Q: What does DFT-LDA give for rutile TiO2 with 1 B for Ti and 1 interstitial H in 16 formula units (lowest arrangement found, stress-free, space group P1, the ideal rutile cell's axes a ≤ b, single domain at 0 K and fixed strain) (remark: the same calculation in r2SCAN+rVV10 missed its lab check; the rutile cell can't hold a distortion that may lower it; the cell is polar, so this may be a frozen ferroelectric's response; undoped rutile TiO2 comes out much too soft)?
A: The directionally averaged static relative permittivity ε_r is 119, the static relative permittivity along the a axis is 96.7, the static ε_r along b is 110 and the static relative permittivity along the c axis is 151.